Simulation summary

| formula | case | method | Ag-P internuclear distance [Å] |
|---|---|---|---|
| gaseous Ag(PH3)⁻ | singlet, in loosely held pieces, anion of: (phosphine)silver | ωB97X-D3(BJ) | 4.214 |